{"compound": "gas-phase formation of MoH4Cl and SiH3Cl from MoH3Cl2 and SiH4 via ligand exchange", "method": "PW6B95-D3(BJ)//ωB97X-D3(BJ)", "remark": "not checked against measurements; the saddle lies below the separated products; a lower saddle may exist", "enthalpic barrier at 298 K from infinitely separated reactants along the doublet reaction path [kJ/mol]": 57.7}
{"compound": "monoclinic zirconia", "space_group": "P2_1/c, no. 14", "system": "Ga substituting for Zr (GaZr), charge 0, spin 1/2, about C1 symmetry, nucleus: Zr with 7 O at 2.03 to 2.28 Å, 2.28 Å from the atom with the most spin", "method": "DD-PBE0 on HSE06 geometries", "remark": "a lower, rearranged state exists; the isotropic part is numerically unsure by about 3 MHz; the isotropic part lacks core polarization", "⁹¹Zr Fermi contact term A_iso [MHz]": 9.95}
{"compound": "H-covered InN(0001)-2×2 with N adatoms", "system": "reaction Zn(C2H5)2(g) + H* → ZnC2H5* + C2H6(g) (exchange with a surface group; the molecule's C atom bonds to the surface group's H atom, and the rest of the molecule stays on the surface) at a surface N adatom, 1.30 nm² cell", "method": "r2SCAN+rVV10", "remark": "not checked against measurements", "precursor-state adsorption energy before reaction (negative = bound) [eV]": -0.97, "E(separated products) − E(separated reactants) [eV]": -0.98, "ΔE_rxn from the separated reactants to the adsorbed products, prior to desorption [eV]": -1.34, "desorption energy of the gaseous product [eV]": 0.35}
{"compound": "hydroxylated monoclinic HfO2(-111), with 2.3 terminal OH and 2.3 bridging OH per nm²", "system": "band of the symmetric C-H stretch of CH2 bonded to two C (mixed with the symmetric C-H stretch of CH3 bonded to C; one mode per cell) at the reacting site after the step O-H* + Si(nPr)Cl3 → O-Si(nPr)Cl2* + HCl, 1.3 nm² cell", "method": "PBEsol", "remark": "not checked against measurements; the product may have lower forms", "infrared intensity per cell for polarization perpendicular to the surface [km/mol]": 11}
{"compound": "β-Ga2O3 (C2/m) containing As_Ga defects at 6.3×10²⁰ cm⁻³ (1.67% of all Ga sites)", "system": "periodically repeated neutral dopants, site with 6 O neighbors and point symmetry m, r2SCAN lattice constants of the pristine host, no SOC", "method": "r2SCAN", "remark": "not checked against measurements; another form is close in energy, and other methods may prefer it; one dopant per cell can't show mixed charge states", "host-band free-carrier density normalised to the dopant density": 0.00}
{"compound": "O abstraction from HCOOH* to give CHOH* and O* on Mo(321) bearing 1.2 PhEt per nm²", "system": "1.67 nm² cell, PhEt: ethylbenzene", "method": "rev-vdW-DF2", "remark": "this method missed its lab check on clean surfaces' barriers; the clean surface's cell may differ in width", "difference in gas-referenced transition-state energy between the covered and clean surfaces (covered − clean) [eV]": -0.04}
{"compound": "4H-silicon carbide", "space_group": "P6_3mc, no. 186", "system": "Al substituting for C (AlC), C(k) site, total magnetization 0 μ_B (q = +5) and 1 μ_B (q = +4)", "method": "HSE06", "remark": "it has rearranged away from the named sites; an unsure charge correction; such values missed their lab check", "PL band width W(0 K) for electron capture by the +5 state [eV]": 0.39}
{"compound": "hydroxylated (0001) surface of α-Al2O3 at a bridging OH coverage of 15.3 nm⁻²", "system": "band of the Mo-Cl stretch of Cl bonded to Mo (mixed with the skeletal bend at Mo bonded to three Cl and two O; the higher in wavenumber of 2 such; 2 modes per cell) at the reacting site after the step O-MoCl4* + H2O → O-MoCl3(OH)* + HCl (earlier: MoCl5 binds at O-H and loses Cl as HCl), simulation cell of 1.4 nm²", "method": "r2SCAN+rVV10", "remark": "not checked against measurements; the product may have lower forms; less sure, as it couples to atoms that were held", "infrared intensity per cell for polarization perpendicular to the surface [km/mol]": 2.7}
{"compound": "amorphous oxide with a metal composition of In:Ga:Zn = 2:3:1", "system": "In atom (with a share of the trapped electrons; neighbours O at 2.12, 2.15, 2.23 and 2.42 Å; nearest metal In at 2.95 Å; 1.82 Å from the defect) at an O vacancy with one H 3.4 Å away (charge -1; as H on metal; the missing O was bonded to 2 In, 1 Ga and 1 Zn; the metals nearest to the vacant site are In at 1.5 Å, In at 1.8 Å, In at 2.6 Å, In at 2.8 Å and Ga at 3.4 Å)", "method": "HSE06 on r2SCAN geometries", "remark": "such values missed their lab check, which had only other elements; a learned potential made the glass; metals trap two of the electrons, and in HSE06 such forms are almost never as stable as charge +1", "¹¹⁵In quadrupolar coupling constant C_Q [MHz]": 246, "electric-field-gradient (EFG) asymmetry η": 0.62}
{"compound": "bare Ti(0001)", "system": "ordered monolayer of the amine C6H7N (R-NH2 → RNH2*, R = phenyl), 4.49 molecules per nm², 2 per cell", "method": "rev-vdW-DF2", "remark": "this kind of calculation missed its lab check; r2SCAN+rVV10's magnetism here may be an artefact; not every molecule is bonded to the surface; a ring has leant over, and binds through its carbons; without spin, though the layer may be magnetic", "film thickness from the topmost atom of the uncoated substrate to the topmost atom of the monolayer, ignoring hydrogen [Å]": 4.4}
{"compound": "(Zn, Ta) co-doped rutile TiO2 with 1 Zn and 2 Ta on Ti sites in 16 formula units", "system": "lowest-energy arrangement identified, zero stress, space group Cm (No. 8)", "method": "r2SCAN+rVV10", "remark": "not checked against measurements; the rutile cell can't hold a distortion that may lower it", "mean bond distance around Ti [Å]": 1.954, "min. Ti bond length [Å]": 1.826, "effective number of nearest neighbors around Ti": 5.9, "maximum Ti displacement from the ideal position [Å]": 0.12, "mean bond distance around Ta [Å]": 1.975, "min. Ta bond length [Å]": 1.948}
{"compound": "Zr–O bond cleavage by HF in the zirconium silicate cluster model Zr(OSiH3)2(OH)-OSiH3 in aqueous solution", "system": "3 additional explicit waters, etchant concentration 1 mol/L, via initial coordination of the entering group to the metal", "method": "LC-ωPBE-D3(BJ)/SMD//B3LYP-D4", "remark": "this method missed its lab check; the metal has fewer neighbors than in many solids, so may react far more easily than its film; the metal may hold too few waters; ωB97M-V's barriers on metals are below measured ones; forms with a further bridge, which can be much lower, were left out", "maximum Gibbs energy rise from the reactants or any minimum to a later transition state at 25 °C [kJ/mol]": 53.9, "log10(k_Eyring/s⁻¹) per bond at 25 °C with 1 mol/L etchant": 3.4}
{"compound": "titanium monosilicide", "space_group": "Pnma, no. 62", "system": "randomly located silicon vacancy defects (V_Si), starting from ferromagnetic order, with defects on 12% of silicon positions, or 6.2 out of 100 sites in the crystal", "method": "PBEsol", "remark": "relaxed without spin", "crystal density [g cm⁻³]": 4.22, "relative volume difference from the pristine crystal with the same number of sites (uncertain by 0.5 percentage points or more) [%]": -2.0}
{"compound": "amorphous oxide with a metal composition of In:Ga:Zn = 1:4:1", "system": "Zn atom (bonded to 4 O; 3.50 Å from the defect) at interstitial H (charge +1; as a hydroxyl; nearest metals Ga at 2.3 Å, Ga at 2.4 Å, Ga at 2.7 Å, Ga at 3.0 Å and Ga at 3.0 Å)", "method": "LAK on r2SCAN geometries", "remark": "such values missed their lab check; a learned potential made the glass", "C_Q (e²qQ/h) of ⁶⁷Zn [MHz]": -21.2}
{"compound": "amorphous oxide with a metal composition of In:Ga:Zn = 5:1:6", "system": "In atom (bonded to 5 O; 2.65 Å from the defect) at an O vacancy holding one H (charge -1; as H on metal; the missing O was bonded to 3 In and 1 Zn; nearest metals Zn at 1.7 Å, In at 1.9 Å, In at 2.7 Å, Zn at 3.1 Å and In at 3.2 Å)", "method": "r2SCAN", "remark": "such values missed their lab check, which had only other elements; a learned potential made the glass; metals trap two of the electrons, and in HSE06 such forms are almost never as stable as charge +1", "¹¹⁵In quadrupolar coupling constant C_Q [MHz]": -117, "electric-field-gradient (EFG) asymmetry η": 0.67}
{"compound": "one He atom on free-standing monolayer h-BN with a 13-atom hole (the three rings about one B) whose 9 rim atoms each carry one H", "method": "r2SCAN+rVV10", "remark": "r2SCAN+rVV10 missed its lab check on the few such cases measured", "physisorption binding energy Eb (negative for a bound state) [eV]": -0.016}
{"compound": "vacant O site near the boundary between non-crystalline HfO2 and non-crystalline SiO2", "system": "1.4 Å into the amorphous SiO2 from interface 2, total charge +1, reaction: H in the O vacancy → the vacancy + H on a nearby anion", "method": "HSE06", "remark": "one path at one site in one model; an end point may not be fully relaxed; may include a change elsewhere in the stack; the reactants have a lower arrangement; not checked against measurements", "reaction energy, ΔE [eV]": 0.87}
{"compound": "one N2 molecule on free-standing graphene with a divacancy", "method": "RPBE-D3(0) on r2SCAN+rVV10 geometries", "remark": "r2SCAN+rVV10 missed its lab check on the few such cases measured; bonds of the sheet break open; the gas bonds to the opening on its way, and may stay there; the molecule splits and forms again on the way; the molecule can also react with the sheet; partly strain, at r2SCAN+rVV10's lattice constant", "relative energy of the membrane-crossing TS (free gas + sheet = 0) [eV]": 3.31, "permeation barrier from the physisorbed state [eV]": 3.42}
{"compound": "the aqueous cleavage of the Sn-O bond of SnF3-OSn(OH)3 (a cluster model of SnO2) by H2O2 (keeping its O-O bond)", "system": "3 further explicit waters, etchant at 1 mol/L, a path on which the metal first binds the new group", "method": "ωB97M-V/SMD//B3LYP-D4", "remark": "this method missed its lab check; includes the metal's uptake of water; the metal may hold too few waters; forms with a further bridge, which can be much lower, were left out", "Eel(product complex) − Eel(separated reactants) [kJ/mol]": -210.3}
{"compound": "amorphous oxide of In and Ga in the atomic ratio 1:2", "system": "O atom (bonded to 1 In and 2 Ga at 1.83 to 2.29 Å), non-defective cell, melt-quench realization 7", "method": "r2SCAN", "remark": "such values missed their lab check; a learned potential made the glass", "electric quadrupole coupling constant C_Q of the O-17 nucleus [MHz]": 6.28, "electric-field-gradient (EFG) asymmetry η": 0.29}
{"compound": "W on Ga's site near the interface of amorphous HfO2 on amorphous InGa3Zn2O8", "system": "0.9 Å into the amorphous InGa3Zn2O8 from interface 2, at a site bonded to 4 O, Fermi level at the VBM of amorphous InGa3Zn2O8, against bcc W and α-Ga", "method": "HISS", "remark": "one site in one model; includes a wider rearrangement of the stack; a hybrid's energy for a metal is a doubtful reference; not checked against measurements", "E_form(q = +2) [eV]": -5.51}
{"compound": "gaseous TaF(NH2)", "system": "name: amidofluorotantalum", "method": "binary-encounter-Bethe (BEB) theory on G0W0 levels//ωB97X-D3(BJ)", "remark": "not checked against measurements; a ground state's spin is unsure", "total electron ionization cross section at 50 eV [Å²]": 9.60, "total electron ionization cross section at 70 eV [Å²]": 9.94, "total electron ionization cross section at 100 eV [Å²]": 9.62, "total electron ionization cross section at 200 eV [Å²]": 7.71, "total electron ionization cross section at 500 eV [Å²]": 4.61, "total electron ionization cross section at 1000 eV [Å²]": 2.82}
{"compound": "Ru(0001), with a quarter layer of O in hcp hollows (2×2)", "system": "surface O atom (bonded to 3 Ru, and to Hf of the adsorbate; 0.1 Å above the adsorbate-free surface's top heavy atom) beside intact adsorbed Hf(NEtMe)4, coverage 0.57 per nm²", "method": "PBEsol ΔSCF on r2SCAN+rVV10 geometries", "remark": "its lab check passed, but had no case like this", "EB(O 1s) (EF = 0, calibrated to one experimental line) [eV]": 531.06}
{"compound": "protolytic elimination of CH4 from Al(CH3)2Cl + CH3SH to form Al(CH3S)(CH3)Cl in the gas phase", "method": "ωB97X-D3(BJ)", "298 K reaction entropy at 1 bar [J/(mol K)]": -31.1, "ZPE contribution to the enthalpy of reaction [kJ/mol]": 7.4}
{"compound": "zinc-blende gallium phosphide", "system": "Nb substituting for Ga (NbGa), charge +1, spin 1/2, about D2d symmetry, nucleus: P with 4 Ga at 2.35 to 2.36 Å, 5.96 Å from the atom with the most spin, mean of 8 alike", "method": "r2SCAN on HSE06 geometries", "remark": "the isotropic part lacks core polarization", "³¹P isotropic hyperfine interaction a_iso [MHz]": 7.33, "dipolar ³¹P hyperfine coupling T (A∥ = A_iso + 2T) [MHz]": 1.10}
{"compound": "bare wurtzite ZnO(10-10)", "system": "ordered monolayer of the phosphonic acid C11H26NO3P (R-PO(OH)2 → RPO3H* + H*, R = 11-aminoundecyl, H* on a surface anion)", "method": "optB88-vdW on rev-vdW-DF2 geometries", "remark": "not checked against measurements; a small difference, which magnifies errors; at one density or more, a proton has passed between the heads, so the equation gives their average form", "differential reaction energy per molecule from 2.98 to 3.98 molecules/nm² (negative = favorable) [eV]": -3.7}
{"compound": "a free-standing (001) film of 6 cation layers cut from monoclinic (P21/c) ZrO2", "system": "2×1 cell, bare, doped with 2 Sm for Zr and 1 O vacancy per 54 Å² cell, dopants in the outermost cation layer", "method": "one-shot HSE06 on r2SCAN+rVV10 orbitals and geometries", "remark": "not checked against measurements; the k-mesh can miss a band edge; 4f levels left out", "IE (dopant-side face) [eV]": 7.28, "ionization energy (IE) on the side opposite the dopants [eV]": 8.66, "EEA at the dopant-side face [eV]": 2.48, "EEA at the face opposite the dopant side [eV]": 3.85, "computed energy band gap (counting any surface states) [eV]": 4.8}
{"compound": "Si2N2O", "space_group": "Cmc21", "system": "P on Si's site next to interstitial H, in its lowest form at each charge", "method": "HSE06", "remark": "not checked against measurements", "formation energy relative to the unstrained crystal at -1.5% hydrostatic volume strain, defect charge 0 [meV]": -31, "formation energy relative to the unstrained crystal at +1.5% hydrostatic volume strain, defect charge 0 [meV]": 33, "E_form(ε_biax = -2%) − E_form(ε_biax = 0), (001) plane, q = 0 [meV]": -17, "E_form(ε_biax = +2%) − E_form(ε_biax = 0), (001) plane, q = 0 [meV]": 39, "change in defect formation energy at -1% strain under uniaxial stress along [100], charge state 0 [meV]": 30, "change in defect formation energy at +1% strain under uniaxial stress along [100], charge state 0 [meV]": -31}
{"compound": "single arsenic vacancy near the interface of fully strained In0.5Al0.5As on (001)-oriented In0.5Ga0.5As", "system": "3.7 Å into the In0.5Ga0.5As from interface 1, at a site bonded to 2 Ga + 2 In, Fermi level at the VBM of In0.5Ga0.5As, against grey As", "method": "HSE06", "remark": "one site in one model; the defect moves or rebonds away from this site; not converged with the cell's size; not checked against measurements", "E_form(q = -3) [eV]": 5.75}
{"compound": "reaction AlH3(N(CH3)3)* → AlH2(N(CH3)3)* + H* on Ir(111) precovered with 3.1 acac per nm²", "system": "1.61 nm² cell, acac: acetylacetonate", "method": "harmonic transition-state theory on r2SCAN+rVV10//rev-vdW-DF2", "remark": "the same calculation in rev-vdW-DF2 missed its lab check on clean surfaces' barriers; the layer has a lower arrangement that the search missed; the layer rearranges into a higher form than its reference, and a lower one may exist; the search may have missed a lower arrangement of the layer; any barrier to entering the layer is left out; may be too fast, as any rise to the separated fragments isn't counted", "log10(sr) at 300 °C, with sr the reactive sticking coefficient without blocking by the layer": 0.0}
{"compound": "HfB2", "space_group": "P6/mmm", "system": "interstitial Ti", "method": "optB86b-vdW on r2SCAN geometries", "remark": "not checked against measurements; may not be converged with the cell's size; it pushes an atom of B off its site", "dissolution energy of Ti, referenced to bulk Ti [eV]": 12.01}
{"compound": "gas-phase reaction RhCl3 → RhCl2 + Cl", "method": "a collision-limit estimate on CCSD(T)//PBE0-D3(BJ)", "remark": "not checked against measurements; a ground state's spin is unsure; the program warned about an electronic state", "common logarithm of an upper bound on the high-pressure-limit rate constant in s⁻¹ at 200 °C": -6.0, "common logarithm of an upper bound on the high-pressure-limit rate constant in s⁻¹ at 300 °C": -2.2, "common logarithm of an upper bound on the high-pressure-limit rate constant in s⁻¹ at 400 °C": 0.6}